According to r2SCAN, a neutral O vacancy (site 2 of 3) in KCr3O8 (P-1) (36-atom cell) has a total magnetic moment per cell of 11 Bohr magnetons and a highest spin magnetic moment among all atomic sites of 2.406 Bohr magnetons. At the PBEsol+DMFT level, the (001) surface of NiIr2 (I4/mmm, #139) (10.8 Å film) shows a largest lasting magnetic moment of any d shell in the paramagnetic regime of 0.160 Bohr magnetons, a max. instantaneous d moment of 1.078 Bohr magnetons and a mass enhancement m*/m of 1.164. According to r2SCAN, a P-on-Te substitution in PtK2Te2 (C2/m, #12) (1 in 14) has a total magnetic moment per cell of 1 Bohr magnetons and a highest spin magnetic moment among all atomic sites of 0.295 Bohr magnetons. At the r2SCAN level, ZrSeTe (P21/m) (remark: doubtful: it includes the strain energy of another functional's geometry) shows a formation energy from the elements of -1.3 eV/atom. According to HSE06, In3PtIr2Mg3 (P-62m, #189) has a DOS within ~0.2 eV of EF of 0.346 states/eV per atom. According to HSE06, a Ga-on-Zn substitution (site 4 of 4) in ordered ZnS0.25Te0.75 (P3m1, #156) (1 in 16) (remark: doubtful) has a theoretical max. energy gap near EF of 1.172 eV. At the EV93 level, the (11-20) surface of ordered In0.5Al0.5As0.25Sb0.75 (P3m1, #156) (4.4 Å film) shows an IP of 4.9 eV. According to PBEsol, NbSrNO2 (I4cm, #108) has an elastic modulus C44 of 93.59 GPa, a Poisson's ratio (Hill) of 0.225, a polycrystalline longitudinal elastic wave velocity vl of 6.623 km/s, an aggregate shear-wave velocity VS of 3.945 km/s and an elastic Debye temperature θD of 551.6 K. At the HSE06 level, Nb4Ta2C3N3 (P-3m1, #164) shows a DOS within ~0.4 eV of EF of 0.255 states/eV per atom. At the mTASK level, a 2D sheet of Ga2RaBr6 (R3, #146) (4 layers) shows a theoretical band-gap energy of 4.5 eV. According to M11, GaIn5Se4S2 (P3m1, #156) has a theoretical max. energy gap near EF of 5.405 eV and a theoretical gap between the highest occupied and lowest unoccupied levels of 5.405 eV. At the HSE12s level, the (010) surface of TiSi (Cmcm) (4.7 Å film) shows a work function of 3.6 eV.